First-principles data

CoSi2(110)/AlGaN2(010) [wurtzite (10-10)] interface, lattice match 4 | r2SCAN+rVV10 | shortest interfacial contact distance: 1.87 Å | interface dipole: 0.760 eV
Pm-3m TlCl(110) on F-43m BN(110) | r2SCAN+rVV10 | W_sep: 0.385 J/m² | shortest interfacial contact distance: 2.05 Å | interface dipole: -0.891 eV
Al/InAlAs2(110) stack | DFT-r2SCAN | areal energy density of the interface: 0.930 J/m²
chromic anhydride (Ama2) | DFT-HSE06 | calculated band gap: 3.41 eV [measured: optical gap = 2.0 eV (crystalline)]
WN(0001)/PbO(100) interface | r2SCAN+rVV10 | shortest interfacial contact distance: 2.80 Å | interface dipole: 2.28 eV
NbN on GaAs(001) | r2SCAN with HSE06 band edges (remark: this method failed a lab check: a barrier's change between two contacts on one III–V crystal; this method failed a lab check: a barrier's change between two nitrides or other such compounds on Si or Ge) | ΦBn: 0.944 eV | ΦBp: 0.281 eV [measured: NbN on GaAs: Schottky barrier for electrons = 0.73 eV (n-type, after 800 C 10 s anneal, I-V)]
BaTe2(101)/SrO(100) interface, lattice match 2 | r2SCAN+rVV10 | W_sep: 0.552 J/m² | shortest interfacial contact distance: 2.06 Å | interface dipole: 1.76 eV
SrRuO3(100)/SiTe2(01-11) interface | r2SCAN+rVV10 | W_sep: 1.36 J/m² | shortest interfacial contact distance: 1.61 Å | Φ(SrRuO3) − Φ(SiTe2): 0.395 eV
NaI(100)/Ag2GeO3(001) heterostructure | r2SCAN+rVV10 with HSE06 band edges | valence band step from Ag2GeO3 to NaI: -0.726 eV | conduction band step from Ag2GeO3 to NaI: 2.50 eV
Zr2Si/Ge(110) stack | DFT-r2SCAN | areal energy density of the interface: 0.317 J/m²
KBrO3(11-20)/TiO2(100) (P42/mnm) heterostructure | r2SCAN+rVV10 with HSE06 band edges | valence band step from TiO2 to KBrO3: -0.832 eV | conduction band step from TiO2 to KBrO3: 0.577 eV
Mo3Ga(110)/Bi12GeO20(110) interface | r2SCAN+rVV10 (remark: this method failed a lab check: work of separation) | W_sep: 2.54 J/m²
MgTiO3(0001)/MgS(100) interface | r2SCAN+rVV10 | W_sep: 0.607 J/m² | shortest interfacial contact distance: 2.12 Å | interface dipole: -0.787 eV
Pm-3m TmTl(100) on R-3m SnSb2Te4(0001), fit 2 | r2SCAN+rVV10 (remark: this method failed a lab check: work of separation) | W_sep: 2.69 J/m²
Cu(111)/CuNbO3(021) interface | r2SCAN+rVV10 | shortest interfacial contact distance: 1.98 Å | interface dipole: 0.0880 eV
vertical WSe2/GaSe heterostructure of monolayers | HSE06 with r2SCAN's spin-orbit shift | calculated band gap of GaSe: 2.98 eV | calculated band gap of WSe2: 1.72 eV
P-3m1 SrZn2P2(10-11) on F-43m GaAs(100), fit 3 | r2SCAN+rVV10 | W_sep: 0.799 J/m² | shortest interfacial contact distance: 2.39 Å | interface dipole: -1.05 eV
Au(110)/KLaTe2(0001) interface, lattice match 3 | r2SCAN+rVV10 with HSE06 band edges (remark: this method failed a lab check: a barrier's change between two metals on one substrate) | ΦBn: 2.03 eV | ΦBp: -0.0666 eV
YNiSb(110)/CaSO4(100) heterostructure | r2SCAN+rVV10 with HSE06 band edges | valence band step from CaSO4 to YNiSb: 5.10 eV | conduction band step from CaSO4 to YNiSb: -2.72 eV
Y2MoO6(100)/PdS2(001) heterostructure | r2SCAN+rVV10 with HSE06 band edges | valence band step from PdS2 to Y2MoO6: -1.51 eV | conduction band step from PdS2 to Y2MoO6: 0.919 eV
Pnma Ru4Si3(001) on P21/c Sr2B2O5(001) | r2SCAN+rVV10 with HSE06 band edges (remark: this method failed a lab check: a barrier's change between two metals on one substrate) | ΦBn: 1.78 eV | ΦBp: 4.39 eV
HoRh(100)/Ba3GeO(010) interface | r2SCAN+rVV10 (remark: this method failed a lab check: work of separation) | W_sep: 1.56 J/m²
TiAl3(112)/Ca3V2O8(201) interface | r2SCAN+rVV10 (remark: this method failed a lab check: work of separation) | W_sep: 1.35 J/m²
Co4FeMn3 (P4/mmm) | DFT-r2SCAN | bulk modulus: 205 GPa